Simulation summary

formula; method; smallest bond length between C of the adsorbate and Ru of the surface [Å]; maximum C-C bond length within the adsorbate [Å]
CH3C(C)C(C)CH3 adsorbed on Ru(10-11); rev-vdW-DF2; 2.08; 1.50